First-principles data

* near-interface N vacancy in Al<sub>2</sub>SiO<sub>5</sub>/GaN(0001), 0.8 Å into the GaN from its (000-1) nitrogen-face interface with Al<sub>2</sub>SiO<sub>5</sub> (interface 2): DFT (r2SCAN) (remark: one site in one model; one charge is only metastable; includes a wider rearrangement of the stack; the same calculation in HSE06 missed its lab check) +1/0 trap level above the GaN valence band edge 2.80 eV, +1/-1 trap level above the GaN valence band edge 2.77 eV, 0/-1 trap level above the GaN valence band edge 2.73 eV
* N vacancy with added H near the interface of SiO<sub>2</sub> on the polar faces of GaN, 1.3 Å into the GaN from its (0001) gallium-face interface with SiO<sub>2</sub> (interface 1): TASK (remark: one site in one model; a metastable level in HSE06; the passivant doesn't stay bonded at the defect; includes a wider rearrangement of the stack; the same calculation in HSE06 missed its lab check) -1/-2 trap level above the GaN valence band edge 2.62 eV
* C on Ga's site with added H near the interface of Al2O3 on GaN(0001), 1.3 Å into the GaN from interface 1, the Ga face, (0001), of GaN against Al2O3: DFT (r2SCAN) (remark: one site in one model; one charge is only metastable; the passivant doesn't stay bonded at the defect; includes a wider rearrangement of the stack; the same calculation in HSE06 missed its lab check) 0/-2 trap level above the GaN valence band edge 2.91 eV, -1/-2 trap level above the GaN valence band edge 2.67 eV
* Ge replacing Ga near the interface of Si<sub>3</sub>N<sub>4</sub> on the polar GaN surfaces, 3.2 Å into the GaN from its (0001) gallium-face interface with Si<sub>3</sub>N<sub>4</sub> (interface 1): DFT (r2SCAN) (remark: one site in one model; one charge is only metastable; the same calculation in HSE06 missed its lab check) +1/0 trap level above the GaN valence band edge 2.92 eV, +1/-1 trap level above the GaN valence band edge 2.76 eV, 0/-1 trap level above the GaN valence band edge 2.60 eV
* near-interface Ga vacancy in a pseudomorphic Al<sub>0.25</sub>Ga<sub>0.75</sub>N/GaN(0001) heterostructure, 1.6 Å into Al<sub>0.25</sub>Ga<sub>0.75</sub>N off interface 1, where GaN presents its Ga face (0001) to Al<sub>0.25</sub>Ga<sub>0.75</sub>N, 4×N coordination: TASK (remark: one site in one model; a metastable level in HSE06; the defect moves or rebonds away from this site; the same calculation in HSE06 missed its lab check) +3/+2 trap level above the GaN valence band edge 0.47 eV